2D GeS (monolayer, SnS prototype), at -2% biaxial strain, in a form with the polar displacement turned along the zigzag axis, on the polar form's lattice by DFT-PBEsol (remark: not checked against measurements) -> E_tot w.r.t. the polar form 60.68 meV per 4-atom cell
an SnS-type monolayer of GeSe, at +2% strain along the zigzag axis with the other axis held, in a form with no polar shift, on the polar form's lattice by r2SCAN+rVV10 (remark: not checked against measurements) -> E_tot w.r.t. the polar form 544.44 meV per 4-atom cell